Calculated properties

r2SCAN+rVV10 run on orthorhombic Ga4As2S3 (space group No. 36) finished: formation energy = -0.63 eV per atom
DFT-r2SCAN run on monoclinic Y3CH (space group No. 12) finished: formation energy = -0.38 eV per atom
r2SCAN+rVV10 run on rhombohedral SnNb2O4 (space group No. 160) finished: formation energy = -2.21 eV per atom
r2SCAN+rVV10 run on triclinic Na3Li2SrNbNiAs4 (space group No. 1) finished: formation energy = -0.75 eV per atom
DFT-HSE06 run on delafossite silver aluminate (space group No. 166) finished: formation energy = -2.03 eV per atom
r2SCAN+rVV10 run on Al3NbO6 (space group P63/mmc) finished: formation energy = -3.12 eV per atom
r2SCAN+U run on orthorhombic NaCa2GdFe4Ti8O24 (space group No. 25) finished: formation energy = -2.98 eV per atom
DFT-r2SCAN run on CaAl4As4 (space group P-3m1) finished: formation energy = -0.70 eV per atom